Computed values

crystal & symmetry & case & theory & remark & result \\
\hline
ordered In$_{0.5}$Ga$_{0.5}$S$_{0.5}$Se$_{0.5}$ & R3m & +1.6% biaxial strain in the (0001) plane, other dimensions held & MACE-MPA-0+D3(BJ) (machine-learned potential) & - & energy relative to the unstrained structure 4.530 meV/atom; average in-plane stress (tensile positive) 1.675 GPa \\
face-centered cubic Cu & - & +0.8% biaxial strain in the (001) plane & MEAM (force field) & - & energy relative to the unstrained structure 0.561 meV/atom; average in-plane stress (tensile positive) 0.937 GPa \\
TaW$_{2}$MoP$_{4}$ & Pmm2 & +3% uniaxial strain along [100] & SevenNet-0 (machine-learned potential) & - & energy relative to the unstrained structure 4.753 meV/atom; uniaxial stress σ (positive in tension) 3.363 GPa \\
Nb3MoCo8 & P-4m2 & at 6 GPa & GGA-PBE & - & DOS near E$_{F}$ (about ±0.4 eV) 1.602 states/eV per atom \\
tsumoite (BiTe) & - & - & PBE+D3(BJ) & - & Hill-averaged shear modulus G$_{H}$ 24.85 GPa; Young's modulus (Voigt–Reuss–Hill average) 62.02 GPa; elastic stiffness coefficient c$_{11}$ 77.80 GPa; elastic stiffness coefficient c$_{12}$ 19.15 GPa; elastic stiffness coefficient c$_{13}$ 30.37 GPa; elastic stiffness coefficient c$_{33}$ 55.24 GPa \\
Au2PbS3 & Cc & -0.5% uniaxial strain along [010] & optB86b-vdW & - & electron band mass 0.36 m_0 \\
B$_{2}$Te$_{3}$ & R$\bar{3}$c & - & GLLB-SC & - & electron band mass 0.24 m_0 \\
SnSi2Ge3 & Imm2 & - & r²SCAN & doubtful & electron band mass 0.14 m_0 \\